Calculated properties

Task: estimate the PBEsol result for NiCo3Ru (R3m).
Answer: density of states within about 0.2 eV of the Fermi level 1.277 states/eV per atom, spin polarisation near the Fermi level -36.82 % and largest spin moment on one atom 1.658 μB

Task: estimate the r2SCAN+rVV10 result for MoSnPtSe6 (P3m1).
Answer: density of states within about 0.2 eV of the Fermi level 0.177 states/eV per atom

Q: What does r2SCAN give for TaScMg (I4mm) (fixed MgScZr cell)?
A: The density of states within about 0.2 eV of the Fermi level is 0.859 states/eV per atom, the mean Fermi velocity is 3.115 10⁵ m/s, the elastic constant C11 is 99.18 GPa, the elastic constant C12 is -3.65 GPa, the elastic constant C13 is 48.44 GPa and the elastic constant C33 is 35.23 GPa.

Q: What does HLE17 give for Ti4Zr2GeAs2 (Amm2) (biaxial ε_∥ = +1%, (001) plane)?
A: The density of states within about 0.2 eV of the Fermi level is 0.546 states/eV per atom.

Q: What does rVV10 give for NiRh5 (P-3m1)?
A: The density of states within about 0.2 eV of the Fermi level is 1.558 states/eV per atom, the spin polarisation near the Fermi level is -9.51 % and the largest spin moment on one atom is 0.583 μB.

Q: What does LAK give for HfSnS3Te (P3m1) (fixed SnPtS3Te cell)?
A: The density of states within about 0.2 eV of the Fermi level is 0.226 states/eV per atom.

Task: estimate the r2SCAN+D3(BJ) result for ScSi2 (Cmcm) (+4.5% shear strain between [010] and [100]).
Answer: density of states within about 0.2 eV of the Fermi level 0.349 states/eV per atom, energy relative to the unstrained cell 9.083 meV/atom and shear stress 3.911 GPa

Q: What does r2SCAN give for Co3Fe3Mn (Fmm2) (+2.4% axial strain in the [010] direction)?
A: The density of states within about 0.2 eV of the Fermi level is 0.551 states/eV per atom, the spin polarisation near the Fermi level is -45.46 %, the largest spin moment on one atom is 3.385 μB, the energy relative to the unstrained cell is 5.334 meV/atom and the uniaxial stress, positive in tension is 5.883 GPa.

Q: What does r2SCAN give for MoWTa2N4 (P3m1) (P = 8 GPa)?
A: The density of states within about 0.2 eV of the Fermi level is 0.284 states/eV per atom.

Task: estimate the r2SCAN+rVV10 result for TiMnTe4 (C2/m) (+1.6% biaxial strain in the (100) plane, other dimensions held).
Answer: density of states within about 0.2 eV of the Fermi level 0.409 states/eV per atom, spin polarisation near the Fermi level 55.41 %, largest spin moment on one atom 3.732 μB, energy relative to the unstrained cell 3.563 meV/atom and mean in-plane stress, positive in tension 1.338 GPa

Task: estimate the PBEsol result for TiTaSi (P4/nmm).
Answer: density of states within about 0.2 eV of the Fermi level 0.545 states/eV per atom

Q: What does LDA give for GaAl3AsSb3 (P3m1) (+1% biaxial strain in the (10-10) plane) (remark: doubtful: the k-mesh, or the interpolation on it, may be too coarse)?
A: The density of states within about 0.2 eV of the Fermi level is 0.036 states/eV per atom.

Q: What does LDA give for Ru2Ni (Cmcm)?
A: The density of states within about 0.2 eV of the Fermi level is 1.109 states/eV per atom.

Q: What does PBEsol give for RhTaTi2 (Ama2)?
A: The density of states within about 0.2 eV of the Fermi level is 1.078 states/eV per atom.

Q: What does r2SCAN give for Ni2Mo3Ru3 (P4mm) (fixed W3Mo3Ni2 cell)?
A: The density of states within about 0.2 eV of the Fermi level is 0.721 states/eV per atom, the shear modulus (Hill average) is 103.8 GPa, the Young's modulus (Hill average) is 264.4 GPa, the elastic constant C11 is 288.6 GPa, the elastic constant C12 is 142.6 GPa and the elastic constant C13 is 147.5 GPa.

Q: What does HSE06+D3(BJ) give for Hf2TaTe6 (C2/m)?
A: The density of states within about 0.2 eV of the Fermi level is 0.340 states/eV per atom.

Task: estimate the PBEsol result for PbNi5Ge (P4/mmm).
Answer: density of states within about 0.2 eV of the Fermi level 0.248 states/eV per atom, shear modulus (Hill average) 62.69 GPa, Young's modulus (Hill average) 167.6 GPa, elastic constant C11 237.4 GPa, elastic constant C12 136.1 GPa and elastic constant C13 138.7 GPa

Q: What does rVV10 give for ZrTa2SiC4 (R3m)?
A: The density of states within about 0.2 eV of the Fermi level is 0.207 states/eV per atom.

Task: estimate the r2SCAN result for Al5Co4Pt (P4/m).
Answer: density of states within about 0.2 eV of the Fermi level 0.338 states/eV per atom, spin polarisation near the Fermi level 40.65 % and largest spin moment on one atom 0.645 μB

Task: estimate the PBEsol result for In5Ni4Fe (P4/mmm).
Answer: density of states within about 0.2 eV of the Fermi level 0.666 states/eV per atom and largest spin moment on one atom 2.180 μB

Task: estimate the r2SCAN result for PtPd2Ti3Ge2Si (Amm2).
Answer: density of states within about 0.2 eV of the Fermi level 0.489 states/eV per atom

Q: What does r2SCAN give for Cu2Ni2Ir (Imm2)?
A: The density of states within about 0.2 eV of the Fermi level is 0.825 states/eV per atom, the spin polarisation near the Fermi level is -37.53 % and the largest spin moment on one atom is 0.793 μB.

Q: What does PBEsol give for Ca2Au2Ga3Al (Cm) (+3.6% uniaxial strain along [100], other dimensions held)?
A: The density of states within about 0.2 eV of the Fermi level is 0.302 states/eV per atom, the energy relative to the unstrained cell is 9.527 meV/atom and the uniaxial stress, positive in tension is 4.238 GPa.

Task: estimate the mBEEF result for Ta3HfCN2 (Imm2).
Answer: density of states within about 0.2 eV of the Fermi level 0.394 states/eV per atom

Q: What does r2SCAN give for TiSiGe (Fdd2) (+3% axial strain along [100] at fixed cross-section)?
A: The density of states within about 0.2 eV of the Fermi level is 0.335 states/eV per atom and the uniaxial stress, positive in tension is 7.482 GPa.

Task: estimate the LAK result for Au3W (Pmmn) (+0.75% axial strain in the [010] direction).
Answer: density of states within about 0.2 eV of the Fermi level 1.007 states/eV per atom

Task: estimate the r2SCAN+rVV10 result for a 2D sheet of Re2S2SeTe (fixed W2S2SeTe cell).
Answer: density of states within about 0.2 eV of the Fermi level 0.358 states/eV per atom

Task: estimate the PBEsol+SOC result for Pd6NiBi (P4/mmm) (+2% uniaxial strain along [001]).
Answer: density of states within about 0.2 eV of the Fermi level 1.420 states/eV per atom, largest spin moment on one atom 0.705 μB and largest orbital moment on one atom, in size 0.093 μB

Q: What does PBEsol give for Al5N3PAs (R3m) (P = 5 GPa) (remark: doubtful: the cell's symmetry or starting geometry may have kept it from a lower structure)?
A: The density of states within about 0.2 eV of the Fermi level is 0.165 states/eV per atom.

Task: estimate the PBEsol result for CuYO3 (R-3c).
Answer: density of states within about 0.2 eV of the Fermi level 0.245 states/eV per atom

Task: estimate the HSE06 result for Re2YLaCSi2 (Cm) (fixed LaYFe2CSi2 cell).
Answer: density of states within about 0.2 eV of the Fermi level 0.399 states/eV per atom

Q: What does r2SCAN give for Mg3Ti4 (I4/mmm)?
A: The density of states within about 0.2 eV of the Fermi level is 0.529 states/eV per atom.